First-principles data

r2SCAN+D4 run on ordered K0.5Na0.5H2N (Pm) (remark: doubtful: the cell and its end members may not have kept one structure) finished: alloy formation enthalpy from the P21/m parent compounds KH2N and NaH2N = 26.81 meV per atom